pair of neutral Ga and Os atoms in vacuum, lowest electronic state found, head-on collision, by centre-of-mass energy | scalar-relativistic r2SCAN (remark: not checked against measurements; lacks spin-orbit coupling, which matters here) | classical turning point at 1 eV 1.827 Å | classical turning point at 3 eV 1.745 Å | classical turning point at 10 eV 1.584 Å | classical turning point at 30 eV 1.378 Å | classical turning point at 100 eV 1.116 Å
an isolated pair of neutral F and Ne atoms, lowest electronic state found, head-on collision, by centre-of-mass energy | scalar-relativistic PBE0 (remark: not checked against measurements) | classical turning point at 1 eV 1.660 Å | classical turning point at 3 eV 1.436 Å | classical turning point at 10 eV 1.188 Å | classical turning point at 30 eV 0.896 Å | classical turning point at 100 eV 0.644 Å | classical turning point at 300 eV 0.4653 Å
the Σ3 (110)/(114)[1-10] asymmetric tilt grain boundary in diamond-cubic Ge | DFT (r2SCAN) (remark: not checked against measurements; may depend on the cell's size) | work of separation from the relaxed surface energies of the pristine crystal 2.15 J/m^2
β-Si3N4(0001) with a mixed termination of 6.0 NH2 nm⁻² and 6.0 NH nm⁻², etch step (*N)2(*NH)GeF + H2O(g) → (*N)2GeF(OH)···*NH2 (H2O adding across the Ge-N back bond (to *NH); Ge in place of the reacting Si atom), 1.50 nm² cell | HSE06-D3(BJ)//r2SCAN+rVV10 (remark: not checked against measurements) | reactant adsorption energy (negative if bound) -0.45 eV | reaction energy from separated reactants to product 0.30 eV
gaseous IrCp(CO)(PH3)⁻, doublet, anion of: carbonyl(cyclopentadienyl)(phosphine)iridium | ωB97X-D3(BJ) (remark: the ion is at best metastable) | shortest Ir–C bond length (central atom to ligand) 1.825 Å | longest Ir(center)–C(ligand) distance 2.869 Å | d(Ir–P) 2.179 Å | angle subtended at Ir by C and the cyclopentadienyl ring centre 137 degrees | carbon–iridium–phosphorus angle 94 degrees | angle at Ir between the Cp ring center and P 129 degrees
gas-phase dissociative electron attachment e⁻ + Ir(Me-amd) → Ir + Me-amd⁻, Me-amd: N,N'-dimethylacetamidinato | r2SCAN-D4//ωB97X-D3(BJ) (remark: not checked against measurements; includes a large, rough spin-orbit shift) | thermodynamic energy threshold E_thr at 0 K 1.45 eV
NHNH on Ru(10-15) | RPBE//rev-vdW-DF2 (remark: the same calculation in rev-vdW-DF2 missed its lab check on binding energies) | Gibbs free energy change on adsorption (harmonic) at 200 °C and 10 Pa -0.73 eV | Gibbs free energy change on adsorption (harmonic) at 300 °C and 10 Pa -0.46 eV | Gibbs free energy change on adsorption (harmonic) at 400 °C and 10 Pa -0.19 eV
bcc Sr, r2SCAN structure | r2SCAN + Boltzmann transport with a constant mean free path (remark: not checked against measurements) | three-axis average of the transverse orbital MR at a field-mean free path product of 100 T nm 4.2 % | three-axis average of the transverse orbital MR at a field-mean free path product of 1000 T nm 95 % | orbital Δρ∥/ρ0 averaged over three axes at Bℓ = 100 T·nm 3.5 % | orbital Δρ∥/ρ0 averaged over three axes at Bℓ = 1000 T·nm 79 %
indium gallium oxide (amorphous, 1 In per 1 Ga), In atom (bonded to 5 O; 3.58 Å from the defect) at an O vacancy (charge 0; the missing O was bonded to 3 Ga; nearest metals Ga at 1.5 Å, Ga at 1.7 Å, Ga at 2.5 Å, In at 3.0 Å and Ga at 3.3 Å) | LAK on r2SCAN geometries (remark: such values missed their lab check, which had only other elements; a learned potential made the glass) | nuclear quadrupole interaction constant C_Q(¹¹⁵In) 70 MHz
amorphous Ta2O5 surface with an OH density of 4.7 nm⁻², reaction Mo(CO)6 → Mo(CO)5* + CO, 1.27 nm² cell | ωB97M-V//r2SCAN+rVV10 (remark: r2SCAN+rVV10 missed its lab check on barriers; one patch of a glass that a learned potential made; the slab has a lower form) | activation barrier relative to the adsorbed state 1.25 eV | TS energy relative to separated reactants 0.40 eV
the reaction cyclo[C(CH)CHCHCHCH]* → cyclo[CCHCHCHCH]* + CH* on Ni-terminated δ-Ni2Si(100) (axes b < a < c) | harmonic transition-state theory on rev-vdW-DF2 (remark: this method missed its lab check on barriers) | base-10 logarithm of the forward reaction rate constant in s⁻¹ at 200 °C -7.4 | base-10 logarithm of the forward reaction rate constant in s⁻¹ at 300 °C -3.8 | base-10 logarithm of the forward reaction rate constant in s⁻¹ at 400 °C -1.3 | log10 of the backward rate constant in site⁻¹ s⁻¹ at 300 °C and unit coverages 3.9
B2 HfRu, r2SCAN structure | r2SCAN + spin-orbit coupling + Boltzmann transport with a constant relaxation time (remark: the same calculation in r2SCAN missed its lab check on Hall coefficients for a constant mean free path) | ordinary low-field Hall coefficient RH at 295 K (negative for electrons) 4.09 ×10⁻¹⁰ m³/C